Simulation summary

Formula	Case	Functional	Remark	Energy of mixing from Sn2S2SeTe and Hf2S2SeTe as such sheets [meV/atom]
HfSn3S4Se2Te2	nanosheet	DFT-PBEsol	doubtful: it includes the strain energy of another functional's geometry	19.18